First-principles data

When the phosphorus–vacancy complex (P(Si)–V(C)) in 4H-carborundum (C k site and Si k site, total magnetization 0 μB at defect charge +1 and 1 μB at 0, relaxed to a metastable local minimum at charge +1) is calculated with HSE06 hybrid DFT, the mass-weighted lattice relaxation ΔQ between the +1 and 0 charge states is 1.71 amu^½ Å and the maximum displacement of any atom between the q = +1 and q = 0 geometries is 0.19 angstrom.